Within harmonic phonons in HSE06 (as a correction to r2SCAN's), Li2O2 (P42/mnm) (element: Li) is found to have a 1D u_rms (Li, 0 K, HSE06) of 0.0837 Å and a 1D u_rms (Li, 298 K, HSE06) of 0.122 Å.